Within r²SCAN, an ordinary As-As bond with an additional hydrogen atom close to the interface between an Al2O3 overlayer and As-terminated GaAs(001) (in the GaAs, 1.0 Å away from interface 1 with Al2O3, top (001) face, arsenic termination) (remark: one site in one model; not checked against measurements) is found to have a passivation reaction energy relative to H2 molecules, with the Fermi level at GaAs midgap (negative if exothermic) of 0.22 eV. a Ga vacancy with added 3 H near the interface of Al2O3 on GaN(0001) (0.8 Å from the Al2O3/Ga-face GaN(0001) interface (interface 1), on the GaN side) was studied in HISS (remark: one site in one model; the defect moves or rebonds away from this site; includes a wider rearrangement of the stack; an unsure charge correction; not checked against measurements), where its passivation reaction energy relative to H2 molecules, with the Fermi level at GaN midgap (negative if exothermic) equals -7.13 eV. V_O–H complex near the a-HfO2/a-In2O3 interface (2.0 angstroms inside the HfO2 (amorphous) from interface 1) was studied in HISS (remark: one site in one model; includes a wider rearrangement of the stack; a lower structure may be missing; the passivant doesn't stay bonded at the defect; not checked against measurements), where its passivation reaction energy at the midgap Fermi level of amorphous In2O3, chemical potential set by H2 molecules (negative if exothermic) equals -2.26 eV. Within r²SCAN, V_O–H complex near the a-SiO2/a-InGaZnO4 interface (1.5 angstroms inside the SiO2 (amorphous) from interface 2) (remark: one site in one model; includes a wider rearrangement of the stack; an unsure charge correction; the passivant doesn't stay bonded at the defect; not checked against measurements) is found to have a passivation reaction energy at the midgap Fermi level of amorphous InGaZnO4, chemical potential set by H2 molecules (negative if exothermic) of -1.69 eV. Within HSE06, V_O–H complex near the a-La2O3/a-SiO2 interface (1.6 angstroms inside the SiO2 (amorphous) from interface 1) (remark: one site in one model; the defect moves or rebonds away from this site; the passivant doesn't stay bonded at the defect; an unsure charge correction; its depth differs with its charge; not checked against measurements) is found to have a passivation reaction energy at the midgap Fermi level of amorphous La2O3, chemical potential set by H2 molecules (negative if exothermic) of -1.27 eV. Within r²SCAN, a Si vacancy plus 3 H atoms near the interface of HfSiO4 on an Si(001) substrate (3.1 Å below the upper HfSiO4/Si(001) interface (interface 1), in the Si) (remark: one site in one model; includes a wider rearrangement of the stack; the defect moves or rebonds away from this site; not checked against measurements) is found to have a passivation energy relative to H2 molecules (negative if exothermic) with the Fermi level at Si midgap of -0.73 eV. H-decorated P_Si near the (001) Si–HfO2 interface (0.4 Å below the upper HfO2/Si(001) interface (interface 1), in the Si) was studied in HISS (remark: one site in one model; includes a wider rearrangement of the stack; not checked against measurements), where its passivation energy relative to H2 molecules (negative if exothermic) with the Fermi level at Si midgap equals 0.60 eV. an O dangling bond (backed by two Hf) with added H near the interface of amorphous HfO2 on monolayer MoS2 (1.2 Å into the amorphous HfO2 from interface 1) was studied in r2SCAN+rVV10 (remark: one site in one model; a lower structure may be missing; not checked against measurements), where its reaction energy for passivation exchanging atoms with gas-phase H2, Fermi level at mid-gap of monolayer MoS2, exothermic negative equals -1.68 eV. V_O–H complex near the a-HfO2/a-SiO2 interface (5.5 angstroms inside the HfO2 (amorphous) from interface 1) was studied in HISS (remark: one site in one model; a lower structure may be missing; the passivant doesn't stay bonded at the defect; not checked against measurements), where its passivation reaction energy at the midgap Fermi level of amorphous HfO2, chemical potential set by H2 molecules (negative if exothermic) equals -0.97 eV. Within HSE06, H-decorated B_Si near the (001) Si–Si4O5N2 interface (7.7 Å from interface 1 on the Si side) (remark: one site in one model; not checked against measurements) is found to have a passivation energy relative to H2 molecules (negative if exothermic) with the Fermi level at Si midgap of 0.47 eV. Within HISS, an N vacancy with added H near the interface of Si3N4 on the polar faces of GaN (5.1 Å into the amorphous Si3N4 from interface 1, the Ga face, (0001), of GaN against Si3N4) (remark: one site in one model; includes a wider rearrangement of the stack; the passivant doesn't stay bonded at the defect; its rebonding leaves an atom further out short of a bond; its depth differs with its charge; not checked against measurements) is found to have a passivation reaction energy relative to H2 molecules, with the Fermi level at GaN midgap (negative if exothermic) of -1.56 eV. Within HISS, a Si vacancy with added H near the interface of SiO2 on Si(001) (model 2) (2.7 Å from interface 1 on the Si side) (remark: one site in one model; includes a wider rearrangement of the stack; not checked against measurements) is found to have a passivation energy relative to H2 molecules (negative if exothermic) with the Fermi level at Si midgap of -0.84 eV.